PBEsol run on Mo3 Nb7 in C2/m (remark: without LO-TO splitting) finished: maximum zone-center phonon frequency (no LO-TO splitting) = 245 cm-1
r2SCAN run on Bi3 Cl1 O4 in P4/mmm finished: C33 = 85.87 GPa, C44 = 17.60 GPa, Poisson's ratio (Hill) = 0.302, longitudinal sound velocity vl (polycrystalline) = 3.667 km s⁻¹, polycrystalline transverse sound velocity = 1.952 km s⁻¹, ΘD (elastic) = 250.0 K
GLLB-SC run on Cd1 N2 Si1 in I-42d, +1.2% biaxial strain in the (001) plane finished: CBM effective mass = 0.32 m₀
PBEsol run on Cu5 Rh1 in R32 finished: density of states N(E) averaged over approximately EF ± 0.2 eV = 0.467 states/eV per atom